Computed values

We ran DD-PBE0 on interstitial H in non-crystalline In-Ga oxide of metal ratio In:Ga = 1:1 (remark: a learned potential made the glass; leaves out levels buried in the valence band) and found that its scatter (standard deviation) over sites of the occupied Kohn-Sham level of H, q = -1 is 0.24 eV.
When In-site Al with added H close to the a-HfO$_2$/a-In$_2$O$_3$ interface (0.3 Å into the amorphous In2O3 from interface 1) is calculated with HSE (remark: one site in one model), the total spin magnetisation in charge state +1 is 0.00 μ_B.
When the elementary reaction Al(N(CH$_3$)$_2$)3(ad) → Al(N(CH$_3$)$_2$)2(ad) + N(CH$_3$)$_2$(ad) on IrAl(110) (Al/Ir-terminated) is calculated with r2SCAN+rVV10//rev-vdW-DF2 (remark: the same calculation in rev-vdW-DF2 missed its lab check), the forward activation barrier from the adsorbed reactant is 0.60 eV and the saddle-point energy with respect to the gaseous reactant is -2.58 eV.
When the gas-phase dissociation GaF3(NCMe)⁺ → GaF2(NCMe) + F⁺ (NCMe: acetonitrile) is calculated with ωB97M-V//ωB97X-D3(BJ) (remark: not checked against measurements), the 0 K dissociation energy is 11.27 eV.
When the reaction Si2H6(g) → SiH3* + SiH3* (dissociative adsorption; the two halves go to neighbouring atoms of two dimers in one row) at whichever two nearby dimer atoms give the lowest path (bare Ge and bare Ge) on clean Si(001)-2×1, with its top two layers of Ge (2.36 nm² cell) is calculated with r2SCAN+rVV10, the ZPE contribution to the surface reaction barrier E$_a$, referenced to the adsorbed reactant is -0.03 eV, the ZPE(TS) − ZPE(separated reactants) is -0.02 eV, the ZPE correction to the adsorption energy of the unreacted adsorbed state is 0.01 eV and the ZPE correction to the reaction energy, separated reactants → product is 0.04 eV.
We ran PBE0-D3(BJ)/SMD//B3LYP-D4 on the aqueous reaction HF + H10Si5 (SMILES [SiH2]1[SiH2][SiH2][SiH2][SiH2]1) → SiH2F(SiH2SiH2SiH2SiH3) (undissociated molecules at 1 mol/L in pure water, no explicit solvent) (remark: checked against only a few measurements; the continuum hydrates HF too weakly) and found that its Δ$_r$G(25 °C) is -63.6 kJ mol⁻¹.
We ran r2SCAN+rVV10 on one N2 molecule in PSG with a cation fraction P/(P + Si) of 1/9 (model Si$_{32}$P$_4$O$_{74}$) (at one cell's bottleneck, in a ring of 9 Si and 9 O atoms, centred 1.45 Å from the nearest atom of the undisturbed glass, closest contact N to O 2.60 Å) (remark: not checked against measurements; the glass is a bond-switching model) and found that its bottleneck energy of the easiest permeation path through the glass, relative to the permeant in vacuum is 0.94 eV, its diffusion barrier (highest point on the lowest-barrier path through the glass, relative to the lowest-energy site) is 1.28 eV and its zero-point vibrational energy correction to the permeation barrier height is 0.05 eV.
When the band of the torsion of NH2 bonded to Al (mixed with the wag of NH2 bonded to Al; the higher in wavenumber of 2 such; one mode per cell) on AlN(0001) surface with 75% of the surface Al sites terminated by NH$_2$ and 25% by NH$_3$ (1.0 nm² cell) is calculated with GGA-PBEsol (remark: the slab has an unscreened polarization field), the vibrational frequency in the harmonic approximation is 609 cm^-1.